Relaxed structures from a DFT study of the reaction Sb(CH3)3(g) → Sb(CH3)2* + CH3* (dissociative adsorption) at neighbouring atoms of two dimers in one row (bare Si and bare Si) on otherwise H-covered Si(001)-2×1

They can include metastable forms and reference structures, such as a clean host or a free molecule. Learned potentials proposed many of the starting structures, and made any amorphous part.

A slab (C3H55SbSi112), relaxed in r2SCAN+rVV10 with the first 64 atoms held:
171
Lattice="15.3748 0 0 0 15.3748 0 0 0 27.5" pbc="T T F"
H 1.922 0.789 6
H 5.766 0.789 6
H 9.609 0.789 6
H 13.453 0.789 6
H 1.922 3.055 6
H 5.766 3.055 6
H 9.609 3.055 6
H 13.453 3.055 6
H 1.922 4.633 6
H 5.766 4.633 6
H 9.609 4.633 6
H 13.453 4.633 6
H 1.922 6.899 6
H 5.766 6.899 6
H 9.609 6.899 6
H 13.453 6.899 6
H 1.922 8.476 6
H 5.766 8.476 6
H 9.609 8.476 6
H 13.453 8.476 6
H 1.922 10.742 6
H 5.766 10.742 6
H 9.609 10.742 6
H 13.453 10.742 6
H 1.922 12.32 6
H 5.766 12.32 6
H 9.609 12.32 6
H 13.453 12.32 6
H 1.922 14.586 6
H 5.766 14.586 6
H 9.609 14.586 6
H 13.453 14.586 6
Si 1.922 1.922 6.968
Si 5.766 1.922 6.968
Si 9.609 1.922 6.968
Si 13.453 1.922 6.968
Si 1.922 5.766 6.968
Si 5.766 5.766 6.968
Si 9.609 5.766 6.968
Si 13.453 5.766 6.968
Si 1.922 9.609 6.968
Si 5.766 9.609 6.968
Si 9.609 9.609 6.968
Si 13.453 9.609 6.968
Si 1.922 13.453 6.968
Si 5.766 13.453 6.968
Si 9.609 13.453 6.968
Si 13.453 13.453 6.968
Si 0 1.922 8.327
Si 3.844 1.922 8.327
Si 7.687 1.922 8.327
Si 11.531 1.922 8.327
Si 0 5.766 8.327
Si 3.844 5.766 8.327
Si 7.687 5.766 8.327
Si 11.531 5.766 8.327
Si 0 9.609 8.327
Si 3.844 9.609 8.327
Si 7.687 9.609 8.327
Si 11.531 9.609 8.327
Si 0 13.453 8.327
Si 3.844 13.453 8.327
Si 7.687 13.453 8.327
Si 11.531 13.453 8.327
Si 7.657 0 9.688
Si 11.56 0 9.687
Si 15.339 0 9.686
Si 3.873 3.843 9.682
Si 7.652 3.844 9.682
Si 11.56 3.845 9.685
Si 15.338 3.843 9.683
Si 3.879 7.688 9.684
Si 7.656 7.686 9.682
Si 11.566 7.684 9.68
Si 15.341 7.688 9.684
Si 3.878 11.533 9.682
Si 7.655 11.532 9.684
Si 11.567 11.535 9.679
Si 15.342 11.532 9.685
Si 3.883 15.372 9.69
Si 9.616 11.551 10.948
Si 1.918 3.839 10.956
Si 9.603 3.839 10.962
Si 1.923 7.69 10.957
Si 9.613 7.692 10.952
Si 1.924 11.533 10.957
Si 1.923 15.372 10.957
Si 9.608 15.363 10.969
Si 5.762 3.836 11.121
Si 13.449 3.839 11.126
Si 5.77 7.697 11.126
Si 13.452 7.692 11.125
Si 5.762 11.542 11.124
Si 13.453 11.537 11.125
Si 5.773 15.36 11.138
Si 13.448 15.368 11.129
Si 9.62 9.624 12.243
Si 1.92 1.919 12.274
Si 9.606 1.917 12.275
Si 1.913 5.764 12.267
Si 9.604 5.77 12.272
Si 1.925 9.611 12.275
Si 9.586 13.447 12.298
Si 1.922 13.452 12.277
Si 5.767 1.917 12.526
Si 13.447 1.918 12.529
Si 5.75 5.765 12.511
Si 13.45 5.766 12.52
Si 5.783 9.622 12.521
Si 13.446 9.615 12.524
Si 13.432 13.45 12.539
Si 5.801 13.443 12.557
Si 7.826 9.772 13.728
Si 0.105 1.917 13.767
Si 3.735 1.915 13.766
Si 7.794 1.895 13.769
Si 11.416 1.908 13.773
Si 7.771 5.736 13.764
Si 0.104 5.763 13.766
Si 3.727 5.759 13.757
Si 11.419 5.758 13.764
Si 0.105 9.614 13.762
Si 3.746 9.617 13.765
Si 11.412 9.66 13.757
Si 7.817 13.344 13.836
Si 11.4 13.428 13.784
Si 0.101 13.452 13.762
Si 3.745 13.451 13.76
Si 8.428 7.758 14.78
Si 10.83 7.712 14.937
Si 0.714 3.84 14.985
Si 3.122 3.839 14.981
Si 8.406 3.821 14.987
Si 10.814 3.837 14.986
Si 0.711 7.69 14.978
Si 3.118 7.685 14.966
Si 0.712 11.533 14.984
Si 3.119 11.537 14.983
Si 10.702 11.53 15.011
Si 8.386 15.334 14.982
Si 0.717 15.369 14.985
Si 3.125 15.367 14.984
Si 10.797 15.36 14.988
Si 8.28 11.502 15.297
H 11.389 11.504 16.343
H 3.659 -0.001 16.38
H 7.872 0.013 16.385
H 11.335 0.005 16.382
H 0.183 3.845 16.381
H 7.869 3.831 16.383
H 3.661 3.852 16.377
H 11.338 3.853 16.386
H 0.192 7.687 16.379
H 3.644 7.656 16.368
H 11.259 7.703 16.372
H 0.181 11.527 16.38
H 3.647 11.538 16.382
H 0.184 15.373 16.381
H 5.482 9.647 16.473
Sb 7.597 8.158 17.201
C 5.896 9.414 17.451
H 6.21 5.895 17.653
H 6.236 10.335 17.92
H 5.156 8.9 18.062
H 9.377 9.928 18.114
C 7.01 6.374 18.215
H 7.861 5.698 18.278
C 9.046 8.978 18.528
H 9.885 8.29 18.613
H 6.661 6.634 19.214
H 8.576 9.128 19.5

A slab (C3H55SbSi112), relaxed in r2SCAN+rVV10 with the first 64 atoms held:
171
Lattice="15.3748 0 0 0 15.3748 0 0 0 27.5" pbc="T T F"
H 1.922 0.789 6
H 5.766 0.789 6
H 9.609 0.789 6
H 13.453 0.789 6
H 1.922 3.055 6
H 5.766 3.055 6
H 9.609 3.055 6
H 13.453 3.055 6
H 1.922 4.633 6
H 5.766 4.633 6
H 9.609 4.633 6
H 13.453 4.633 6
H 1.922 6.899 6
H 5.766 6.899 6
H 9.609 6.899 6
H 13.453 6.899 6
H 1.922 8.476 6
H 5.766 8.476 6
H 9.609 8.476 6
H 13.453 8.476 6
H 1.922 10.742 6
H 5.766 10.742 6
H 9.609 10.742 6
H 13.453 10.742 6
H 1.922 12.32 6
H 5.766 12.32 6
H 9.609 12.32 6
H 13.453 12.32 6
H 1.922 14.586 6
H 5.766 14.586 6
H 9.609 14.586 6
H 13.453 14.586 6
Si 1.922 1.922 6.968
Si 5.766 1.922 6.968
Si 9.609 1.922 6.968
Si 13.453 1.922 6.968
Si 1.922 5.766 6.968
Si 5.766 5.766 6.968
Si 9.609 5.766 6.968
Si 13.453 5.766 6.968
Si 1.922 9.609 6.968
Si 5.766 9.609 6.968
Si 9.609 9.609 6.968
Si 13.453 9.609 6.968
Si 1.922 13.453 6.968
Si 5.766 13.453 6.968
Si 9.609 13.453 6.968
Si 13.453 13.453 6.968
Si 0 1.922 8.327
Si 3.844 1.922 8.327
Si 7.687 1.922 8.327
Si 11.531 1.922 8.327
Si 0 5.766 8.327
Si 3.844 5.766 8.327
Si 7.687 5.766 8.327
Si 11.531 5.766 8.327
Si 0 9.609 8.327
Si 3.844 9.609 8.327
Si 7.687 9.609 8.327
Si 11.531 9.609 8.327
Si 0 13.453 8.327
Si 3.844 13.453 8.327
Si 7.687 13.453 8.327
Si 11.531 13.453 8.327
Si 3.873 0 9.682
Si 7.651 0 9.682
Si 11.558 -0.001 9.685
Si 15.337 0.001 9.682
Si 3.883 3.846 9.689
Si 7.657 3.843 9.688
Si 11.56 3.843 9.686
Si 15.339 3.844 9.686
Si 3.878 7.686 9.683
Si 7.655 7.687 9.684
Si 11.566 7.684 9.679
Si 15.343 7.687 9.685
Si 3.879 11.531 9.685
Si 7.656 11.532 9.682
Si 11.565 11.534 9.68
Si 15.342 11.531 9.684
Si 9.615 7.669 10.949
Si 1.917 0.007 10.954
Si 9.601 0.004 10.962
Si 1.923 3.849 10.957
Si 9.609 3.854 10.967
Si 1.925 7.688 10.958
Si 1.923 11.529 10.958
Si 9.611 11.526 10.953
Si 5.762 0.007 11.122
Si 13.448 0.006 11.124
Si 5.773 3.858 11.138
Si 13.449 3.85 11.128
Si 5.762 7.678 11.126
Si 13.452 7.681 11.123
Si 5.77 11.52 11.128
Si 13.451 11.526 11.124
Si 9.618 9.595 12.247
Si 1.919 1.927 12.273
Si 9.606 1.926 12.275
Si 1.923 5.768 12.278
Si 9.588 5.769 12.295
Si 1.928 9.609 12.279
Si 9.601 13.447 12.273
Si 1.911 13.457 12.264
Si 5.766 1.927 12.526
Si 13.446 1.926 12.528
Si 13.433 5.768 12.538
Si 5.783 9.597 12.527
Si 13.446 9.602 12.522
Si 5.75 13.453 12.514
Si 13.449 13.454 12.516
Si 5.8 5.775 12.556
Si 7.825 9.443 13.737
Si 0.105 1.928 13.766
Si 3.734 1.93 13.765
Si 7.794 1.946 13.769
Si 11.416 1.935 13.772
Si 0.101 5.768 13.763
Si 3.745 5.77 13.763
Si 11.4 5.79 13.782
Si 7.818 5.868 13.83
Si 0.103 9.603 13.76
Si 3.748 9.604 13.773
Si 11.413 9.556 13.757
Si 0.1 13.459 13.762
Si 3.724 13.463 13.755
Si 7.77 13.479 13.77
Si 11.419 13.463 13.76
Si 8.432 11.458 14.788
Si 10.836 11.509 14.933
Si 0.712 0.005 14.983
Si 3.12 0.007 14.98
Si 8.407 0.021 14.988
Si 10.814 0.006 14.985
Si 0.717 3.85 14.985
Si 3.125 3.852 14.985
Si 8.387 3.882 14.981
Si 10.797 3.858 14.987
Si 0.713 7.686 14.986
Si 3.121 7.684 14.988
Si 10.702 7.686 15.01
Si 0.701 11.531 14.972
Si 3.106 11.54 14.961
Si 8.282 7.703 15.294
H 11.39 7.71 16.342
H 0.181 -0.001 16.38
H 7.872 0.012 16.385
H 0.183 3.846 16.38
H 3.657 3.845 16.38
H 7.871 3.832 16.384
H 11.335 3.84 16.381
H 0.178 7.691 16.381
H 3.648 7.682 16.388
H 0.185 11.534 16.374
H 11.275 11.527 16.364
H 3.606 11.592 16.37
H 3.658 15.369 16.376
H 11.341 15.362 16.385
H 5.962 9.047 16.922
Sb 7.678 11.076 17.24
H 5.055 10.505 17.433
C 5.943 9.899 17.597
H 6.44 13.409 17.765
H 9.318 9.162 18.116
C 7.219 12.87 18.301
H 10.074 10.748 18.428
H 8.109 13.493 18.364
C 9.152 10.174 18.482
H 5.988 9.556 18.631
H 6.872 12.607 19.299
H 8.774 10.156 19.503
